Simulation summary

harmonic transition-state theory on optB88-vdW//rev-vdW-DF2 gives the reaction AlH3(N(CH3)3)* → AlH2(N(CH3)3)* + H* on Ru(0001) precovered with 13.8 Al per nm² (in-plane cell area 1.02 nm²) (remark: the same calculation in rev-vdW-DF2 missed its lab check on clean surfaces' barriers; the surface itself rearranges; no saddle, as the path falls straight to the products; may be too fast, as any rise to the separated fragments isn't counted; further bonds break past the saddle) a reactive sticking coefficient at 300 °C (log10) of 0.0.
harmonic transition-state theory on optB88-vdW//rev-vdW-DF2 gives CH₃OH* → CH₂OH* + H* on Mo(110) precovered with 7.1 F/nm² (in-plane cell area 1.12 nm²) (remark: the same calculation in rev-vdW-DF2 missed its lab check on clean surfaces' barriers; the barrier may be too high, as the path starts above the reactants' lowest state; the layer rearranges into a higher form than its reference, and a lower one may exist; any barrier to entering the layer is left out) a decadic logarithm of the reactive sticking coefficient at 300 °C in the absence of blocking by the layer of -5.3.
harmonic transition-state theory on r2SCAN+rVV10//rev-vdW-DF2 gives the reaction HCOOH* → COOH* + H* on Rh(111) precovered with 6.0 CO per nm² (1.01 nm² cell) (remark: the same calculation in rev-vdW-DF2 missed its lab check on clean surfaces' barriers; any barrier to entering the layer is left out; the slab's lower magnetic state isn't used) a decadic logarithm of the reactive sticking coefficient at 300 °C in the absence of blocking by the layer of 0.0.